When Cd replacing Al (next to 1 As and 3 P) in orthorhombic Al6P5As in No. 21 (1 in 24) is calculated with MACE-MPA-0 (machine-learned potential), the substitution energy is 1.2 eV.

We ran r²SCAN on Cd substituting for Ag in Sr2AgGa3Al4 in P-4m2 (1 in 4) and found that its substitution energy is 0.2 eV.